DFT results

| crystal | system | method | remark | BDE at 0 K [eV] |
|---|---|---|---|---|
| the gas-phase dissociation Hf(NCO)4 → Hf(NCO)3 + NCO | - | PBE0-D3(BJ)//ωB97X-D3(BJ) | not checked against measurements | 5.49 |
| gas-phase dissociation SnH3(OiPr) → SnH3 + OiPr | - | r2SCAN-D4//ωB97X-D3(BJ) | not checked against measurements | 3.10 |
| CF₃CHCHCF₂ + F dissociation channel of the isolated CF₃CH=CHCF₃ molecule | parent molecule: (E)-1,1,1,4,4,4-hexafluoro-2-butene | ωB97M-V//ωB97X-D3(BJ) | not checked against measurements | 4.79 |
| gas-phase dissociation Ir(OMe) → Ir + OCH3 | - | PBE0-D3(BJ)//ωB97X-D3(BJ) | not checked against measurements | 2.67 |
| gas-phase dissociation ZnMe2(NCMe) → ZnMe(NCMe) + CH3 | NCMe: acetonitrile | B2GP-PLYP-D3(BJ)//ωB97X-D3(BJ) | not checked against measurements | 3.09 |
| the gas-phase dissociation GaMe2(SiH3) → GaMe2 + SiH3 | - | r2SCAN-D4//ωB97X-D3(BJ) | not checked against measurements | 2.78 |
| loss of NH₂ from SnCl(NH₂)₃ to give SnCl(NH₂)₂ in the gas phase | - | B2GP-PLYP-D3(BJ)//ωB97X-D3(BJ) | not checked against measurements | 3.04 |
| gas-phase dissociation LaCl2(SMe) → LaCl(SMe) + Cl | - | r2SCAN-D4//ωB97X-D3(BJ) | not checked against measurements | 5.31 |
| reaction MoF₃Cl₃(g) → MoF₂Cl₃(g) + F(g) | - | B2GP-PLYP-D3(BJ)//ωB97X-D3(BJ) | not checked against measurements | 3.17 |
| the gas-phase dissociation TeHMe → TeMe + H | - | ωB97M-V//ωB97X-D3(BJ) | not checked against measurements | 2.65 |
| reaction RuCl₃Br(g) → RuCl₃(g) + Br(g) | - | CCSD(T)//ωB97X-D3(BJ) | not checked against measurements; some of this molecule's thresholds have a large triples correction; a ground state's spin is unsure | 1.94 |
| the gas-phase dissociation BMe2Cl → BMe2 + Cl | - | r2SCAN-D4//ωB97X-D3(BJ) | not checked against measurements | 5.22 |
| loss of SH from B(SH)₂ to give B(SH) in the gas phase | - | PBE0-D3(BJ)//ωB97X-D3(BJ) | not checked against measurements | 3.76 |
| loss of NC₄H₈ from ZnCl(NC₄H₈) to give ZnCl in the gas phase | ligand: pyrrolidino | r2SCAN-D4//ωB97X-D3(BJ) | not checked against measurements | 2.57 |
| reaction GeH₂(OH)(g) → GeH(OH)(g) + H(g) | - | r2SCAN-D4//ωB97X-D3(BJ) | not checked against measurements | 1.93 |
| reaction TiCl(NH₂)₃(g) → Ti(NH₂)₃(g) + Cl(g) | - | ωB97M-V//ωB97X-D3(BJ) | not checked against measurements | 4.38 |
| loss of CHF₂ from C₂HF₅ to give CF₃ in the gas phase | parent molecule: pentafluoroethane | B2GP-PLYP-D3(BJ)//ωB97X-D3(BJ) | not checked against measurements | 3.94 |
| reaction RhFCl₂(g) → RhCl₂(g) + F(g) | - | ωB97M-V//ωB97X-D3(BJ) | not checked against measurements | 2.73 |
| the gas-phase dissociation nBuNH2 → CH3CH2CH2CH2NH + H | parent molecule: butylamine | PBE0-D3(BJ)//ωB97X-D3(BJ) | not checked against measurements | 4.04 |
| gas-phase dissociation CH2FCH=CH2 → C2H3 + CH2F | parent molecule: 3-fluoropropene | ωB97M-V//ωB97X-D3(BJ) | not checked against measurements | 4.35 |
| the gas-phase dissociation ZnH(NiPr2) → ZnH + NiPr2 | - | ωB97M-V//ωB97X-D3(BJ) | not checked against measurements | 3.09 |
| gas-phase dissociation GaMeCl → GaMe + Cl | - | CCSD(T)//ωB97X-D3(BJ) | not checked against measurements | 2.85 |
| the gas-phase dissociation IrHF2 → IrHF + F | - | B2GP-PLYP-D3(BJ)//ωB97X-D3(BJ) | not checked against measurements; a ground state's spin is unsure | 4.72 |
| the gas-phase dissociation SiMe3(OCH2CF3) → SiMe2(OCH2CF3) + CH3 | - | B2GP-PLYP-D3(BJ)//ωB97X-D3(BJ) | not checked against measurements | 3.90 |